crystal, symmetry, theory, result
MgCuLiSe2, P3m1, r²SCAN, density 4.67 g/cm³; energy above competing phases 53 meV/atom; cohesive energy 3.46 eV/atom
Cd2GeTe4, P-42m, HSE, calculated band gap 1.04 eV